Simulation summary

| compound | space group | system | theory | density of states within about 0.2 eV of the Fermi level [states/eV per atom] |
|---|---|---|---|---|
| Pt4Cu | I4/m | (110) surface, 4.3 Å film | PBEsol | 1.740 |
| AgZr2Hf | - | film with its surfaces parallel to the (110) planes, ~9 Å thick, outermost Zr replaced by Sc | r²SCAN | 0.939 |